compound & space group & functional & calculated E_g (direct) [eV] & experimental value \\
\hline
C₁₂H₆N₂O₂S₂ & No. 14 & r²SCAN0 & 2.414 & - \\
monoclinic diarsenic tritelluride & - & MVS & 0.902 & band gap 1.0 eV (298 K) \\